First-principles data

| Crystal | Case | Theory | Remark | Total electron-impact ionization cross section at 100 eV [Å²] | Total electron-impact ionization cross section at 200 eV [Å²] | Total electron-impact ionization cross section at 500 eV [Å²] | Total electron-impact ionization cross section at 1000 eV [Å²] |
|---|---|---|---|---|---|---|---|
| gaseous GeEtCl3 | name: trichloro(ethyl)germane | binary-encounter-Bethe (BEB) theory on G0W0 levels//ωB97X-D3(BJ) | not checked against measurements | 18.1 | 13.9 | 7.96 | 4.76 |
| gaseous ICl | name: iodine monochloride | binary-encounter-Bethe (BEB) theory on G0W0 levels//ωB97X-D3(BJ) | not checked against measurements | 8.06 | 5.97 | 3.31 | 1.96 |
| gaseous HfCl4(CO) | name: carbonyltetrachlorohafnium | binary-encounter-Bethe (BEB) theory on G0W0 levels//ωB97X-D3(BJ) | not checked against measurements | 19.3 | 15.2 | 8.84 | 5.34 |
| gaseous VOF2 | name: difluorooxovanadium | binary-encounter-Bethe (BEB) theory on G0W0 levels//ωB97X-D3(BJ) | not checked against measurements | 7.09 | 6.49 | 4.30 | 2.74 |
| gaseous ZnMe(OCH2CF3) | name: methyl(2,2,2-trifluoroethoxo)zinc | binary-encounter-Bethe (BEB) theory on G0W0 levels//ωB97X-D3(BJ) | not checked against measurements | 15.0 | 13.4 | 8.81 | 5.64 |
| gaseous POBr | name: bromooxophosphorus | binary-encounter-Bethe (BEB) theory on G0W0 levels//ωB97X-D3(BJ) | not checked against measurements | 8.32 | 6.51 | 3.78 | 2.27 |
| gaseous c-C5HF7 | name: 1,3,3,4,4,5,5-heptafluorocyclopentene | binary-encounter-Bethe (BEB) theory on G0W0 levels//ωB97X-D3(BJ) | not checked against measurements | 15.7 | 14.4 | 9.48 | 6.03 |
| gaseous (CH2SiH2)2 | name: 1,3-disilacyclobutane | binary-encounter-Bethe (BEB) theory on G0W0 levels//ωB97X-D3(BJ) | not checked against measurements | 13.3 | 9.98 | 5.61 | 3.34 |
| gaseous GaClBr2 | name: dibromochlorogallium | binary-encounter-Bethe (BEB) theory on G0W0 levels//ωB97X-D3(BJ) | not checked against measurements | 13.3 | 10.3 | 6.13 | 3.77 |
| gaseous TiCl3(OtBu) | name: (tert-butoxo)trichlorotitanium | binary-encounter-Bethe (BEB) theory on G0W0 levels//ωB97X-D3(BJ) | not checked against measurements | 25.5 | 20.3 | 11.9 | 7.19 |
| gaseous RuHF2 | name: difluorohydridoruthenium | binary-encounter-Bethe (BEB) theory on G0W0 levels//ωB97X-D3(BJ) | not checked against measurements | 8.13 | 7.14 | 4.58 | 2.88 |
| gaseous CrOCl4 | name: tetrachlorooxochromium | binary-encounter-Bethe (BEB) theory on G0W0 levels//ωB97X-D3(BJ) | not checked against measurements; spin-contaminated | 17.6 | 14.1 | 8.38 | 5.10 |